Calculated properties

At the DFT (PBEsol) level, InMnVF6 [P312] shows a volume of 16.4 Å³ per atom.
According to DFT (r2SCAN), Mo incorporated on the vanadium sublattice (Mo_V) in VInF3 [Pm-3m] (sublattice concentration 1/6) (remark: doubtful: the k-mesh, or the interpolation on it, may be too coarse) has a mean distance from the doped site to its 6 nearest neighbours of 2.105 Å.
According to DFT (PBEsol), S incorporated on the O sublattice (S_O) (site 1 of 4) in Sr2GeO4 [P21/c] (sublattice concentration 1/16) has a calculated widest gap near the Fermi level of 3.364 eV and a calculated gap between filled and empty levels of 3.364 eV.
According to r²SCAN+D3(BJ)-ATM, S incorporated on the Sb sublattice (S_Sb) (site 3 of 3) in Al8P2As3Sb3 [Cm] (sublattice concentration 1/6) has a calculated widest gap near the Fermi level of 0.851 eV and a calculated gap between filled and empty levels of 0.000 eV.